First-principles data

Q: What does a learned potential, which relaxed it where DFT didn't give for LuRh2Be3 in #191?
A: The MLIP-optimized volume is 13.15 Å³/atom, the formation energy after relaxation with a machine-learned potential only is -0.558 eV/atom and the E_hull (ML potential only, no DFT relaxation) is 95 meV per atom.

Task: estimate the a learned potential, which relaxed it where DFT didn't result for MgPtSi in #189.
Answer: MLIP-optimized volume 15.52 Å³/atom, formation energy after relaxation with a machine-learned potential only -0.605 eV/atom and E_hull (ML potential only, no DFT relaxation) 96 meV per atom

Task: estimate the the learned potential PET-MAD, at its own relaxed structure and not DFT's result for BaTiWO6 in #149.
Answer: MLIP-optimized volume 14.81 Å³/atom, formation energy after relaxation with a machine-learned potential only -3.002 eV/atom and E_hull (ML potential only, no DFT relaxation) 39 meV per atom

Q: What does a learned potential, which relaxed it where DFT didn't give for CaN4 in #127?
A: The MLIP-optimized volume is 12.68 Å³/atom, the formation energy after relaxation with a machine-learned potential only is -0.130 eV/atom and the E_hull (ML potential only, no DFT relaxation) is 139 meV per atom.

Q: What does a learned potential, which relaxed it where DFT didn't give for LiMg3Al3Si2 in P-62m?
A: The MLIP-optimized volume is 17.51 Å³/atom, the formation energy after relaxation with a machine-learned potential only is -0.030 eV/atom and the E_hull (ML potential only, no DFT relaxation) is 138 meV per atom.

Q: What does a learned potential, which relaxed it where DFT didn't give for La4Sb3H3 in #220?
A: The MLIP-optimized volume is 22.24 Å³/atom, the formation energy after relaxation with a machine-learned potential only is -0.941 eV/atom and the E_hull (ML potential only, no DFT relaxation) is 176 meV per atom.

Q: What does a learned potential, which relaxed it where DFT didn't give for LiTi2Al3 in Cmmm?
A: The MLIP-optimized volume is 15.75 Å³/atom, the formation energy after relaxation with a machine-learned potential only is -0.315 eV/atom and the E_hull (ML potential only, no DFT relaxation) is 34 meV per atom.

Q: What does a learned potential, which relaxed it where DFT didn't give for Sc3PtBe3Si2 in #189?
A: The MLIP-optimized volume is 14.72 Å³/atom, the formation energy after relaxation with a machine-learned potential only is -0.705 eV/atom and the E_hull (ML potential only, no DFT relaxation) is 29 meV per atom.

Task: estimate the a learned potential, which relaxed it where DFT didn't result for Lu2IrH2 in #139.
Answer: MLIP-optimized volume 13.54 Å³/atom, formation energy after relaxation with a machine-learned potential only -0.822 eV/atom and E_hull (ML potential only, no DFT relaxation) 10 meV per atom

Task: estimate the a learned potential, which relaxed it where DFT didn't result for CaLa2Sn in #123.
Answer: MLIP-optimized volume 31.63 Å³/atom, formation energy after relaxation with a machine-learned potential only -0.456 eV/atom and E_hull (ML potential only, no DFT relaxation) 87 meV per atom

Task: estimate the a learned potential, which relaxed it where DFT didn't result for YRhAl in #63.
Answer: MLIP-optimized volume 18.95 Å³/atom, formation energy after relaxation with a machine-learned potential only -0.892 eV/atom and E_hull (ML potential only, no DFT relaxation) 43 meV per atom

Q: What does a learned potential, which relaxed it where DFT didn't give for W3NiP4 in #187?
A: The MLIP-optimized volume is 13.85 Å³/atom, the formation energy after relaxation with a machine-learned potential only is -0.383 eV/atom and the E_hull (ML potential only, no DFT relaxation) is 71 meV per atom.

Task: estimate the a learned potential, which relaxed it where DFT didn't result for Sc2Be2Si2As in #166.
Answer: MLIP-optimized volume 16.38 Å³/atom, formation energy after relaxation with a machine-learned potential only -0.536 eV/atom and E_hull (ML potential only, no DFT relaxation) 164 meV per atom

Task: estimate the a learned potential, which relaxed it where DFT didn't result for LiTi2ZnSb2 in #99.
Answer: MLIP-optimized volume 19.27 Å³/atom, formation energy after relaxation with a machine-learned potential only -0.441 eV/atom and E_hull (ML potential only, no DFT relaxation) 104 meV per atom

Q: What does a learned potential, which relaxed it where DFT didn't give for LuIrC in #131?
A: The MLIP-optimized volume is 15.36 Å³/atom, the formation energy after relaxation with a machine-learned potential only is -0.530 eV/atom and the E_hull (ML potential only, no DFT relaxation) is 109 meV per atom.

Q: What does a learned potential, which relaxed it where DFT didn't give for Na2GeO2S in #36?
A: The MLIP-optimized volume is 17.06 Å³/atom, the formation energy after relaxation with a machine-learned potential only is -1.635 eV/atom and the E_hull (ML potential only, no DFT relaxation) is 95 meV per atom.

Task: estimate the the learned potential PET-MAD, at its own relaxed structure and not DFT's result for ZnPtTe3 in #160.
Answer: MLIP-optimized volume 27.37 Å³/atom, formation energy after relaxation with a machine-learned potential only -0.446 eV/atom and E_hull (ML potential only, no DFT relaxation) 65 meV per atom

Task: estimate the a learned potential, which relaxed it where DFT didn't result for La2YAu2 in #127.
Answer: MLIP-optimized volume 27.39 Å³/atom, formation energy after relaxation with a machine-learned potential only -0.646 eV/atom and E_hull (ML potential only, no DFT relaxation) 30 meV per atom

Task: estimate the a learned potential, which relaxed it where DFT didn't result for LaReH9 in R3m.
Answer: MLIP-optimized volume 9.36 Å³/atom, formation energy after relaxation with a machine-learned potential only -0.104 eV/atom and E_hull (ML potential only, no DFT relaxation) 135 meV per atom

Task: estimate the a learned potential, which relaxed it where DFT didn't result for Sr6In4N5 in Cmmm.
Answer: MLIP-optimized volume 21.46 Å³/atom, formation energy after relaxation with a machine-learned potential only -0.484 eV/atom and E_hull (ML potential only, no DFT relaxation) 71 meV per atom

Task: estimate the a learned potential, which relaxed it where DFT didn't result for LaTaF8 in #89.
Answer: MLIP-optimized volume 12.31 Å³/atom, formation energy after relaxation with a machine-learned potential only -3.793 eV/atom and E_hull (ML potential only, no DFT relaxation) 5 meV per atom

Q: What does a learned potential, which relaxed it where DFT didn't give for Ca2Mg2Hg in #139?
A: The MLIP-optimized volume is 27.32 Å³/atom, the formation energy after relaxation with a machine-learned potential only is -0.274 eV/atom and the E_hull (ML potential only, no DFT relaxation) is 48 meV per atom.

Task: estimate the a learned potential, which relaxed it where DFT didn't result for YPb2 in #139.
Answer: MLIP-optimized volume 27.52 Å³/atom, formation energy after relaxation with a machine-learned potential only -0.319 eV/atom and E_hull (ML potential only, no DFT relaxation) 189 meV per atom

Task: estimate the a learned potential, which relaxed it where DFT didn't result for KCaBO3 in #12.
Answer: MLIP-optimized volume 13.30 Å³/atom, formation energy after relaxation with a machine-learned potential only -2.867 eV/atom and E_hull (ML potential only, no DFT relaxation) -14 meV per atom

Q: What does the learned potential PET-OMATPES, at its own relaxed structure and not DFT's give for La2NiN in #63?
A: The MLIP-optimized volume is 20.48 Å³/atom, the formation energy after relaxation with a machine-learned potential only is -0.890 eV/atom and the E_hull (ML potential only, no DFT relaxation) is 20 meV per atom.

Task: estimate the a learned potential, which relaxed it where DFT didn't result for Sc2OS in #194.
Answer: MLIP-optimized volume 13.90 Å³/atom, formation energy after relaxation with a machine-learned potential only -2.522 eV/atom and E_hull (ML potential only, no DFT relaxation) 176 meV per atom

Task: estimate the a learned potential, which relaxed it where DFT didn't result for Sc2Te in R3m.
Answer: MLIP-optimized volume 25.67 Å³/atom, formation energy after relaxation with a machine-learned potential only -0.705 eV/atom and E_hull (ML potential only, no DFT relaxation) 202 meV per atom

Task: estimate the a learned potential, which relaxed it where DFT didn't result for HfMoTe in #129.
Answer: MLIP-optimized volume 21.61 Å³/atom, formation energy after relaxation with a machine-learned potential only -0.430 eV/atom and E_hull (ML potential only, no DFT relaxation) 153 meV per atom

Q: What does the learned potential PET-MAD, at its own relaxed structure and not DFT's give for BaAu4 in I4/mmm?
A: The MLIP-optimized volume is 24.52 Å³/atom, the formation energy after relaxation with a machine-learned potential only is -0.471 eV/atom and the E_hull (ML potential only, no DFT relaxation) is 73 meV per atom.

Q: What does a learned potential, which relaxed it where DFT didn't give for Rh2CuH3 in #139?
A: The MLIP-optimized volume is 7.62 Å³/atom, the formation energy after relaxation with a machine-learned potential only is 0.041 eV/atom and the E_hull (ML potential only, no DFT relaxation) is 49 meV per atom.

Q: What does a learned potential, which relaxed it where DFT didn't give for Mg3GaSe4 in R-3m?
A: The MLIP-optimized volume is 20.17 Å³/atom, the formation energy after relaxation with a machine-learned potential only is -1.195 eV/atom and the E_hull (ML potential only, no DFT relaxation) is 124 meV per atom.

Task: estimate the a learned potential, which relaxed it where DFT didn't result for BaPtBe in #198.
Answer: MLIP-optimized volume 22.37 Å³/atom, formation energy after relaxation with a machine-learned potential only -0.481 eV/atom and E_hull (ML potential only, no DFT relaxation) 127 meV per atom